Computed values

At the AMSET without the carriers' screening of phonons (r2SCAN's bands fitted to HSE06's, with spin-orbit coupling) level, Cd3BeTe4 (P-43m) shows a mobility with 10¹⁹ electrons per cm³ at 600 K by AMSET of 126 cm²/(V s).